DFT results

| crystal | case | method | remark | bond length F-Ti (to the surface) [Å] | hydrogen-bond length from H to its acceptor (accepted from N) [Å] | height above the adsorbate-free surface's top heavy atom [Å] |
|---|---|---|---|---|---|---|
| NH-terminated TiN(111) (1 ML of NH on the sites of the next N layer) | F atom (bonded to Ti of the surface; accepting an H bond from N; one of 2 alike) of reacted F2 (split into 2 × F (on Ti)), coverage = 1.08/nm2 | r2SCAN+rVV10 | an idealized termination; other products may be lower | 1.85 | 2.20 | 2.2 |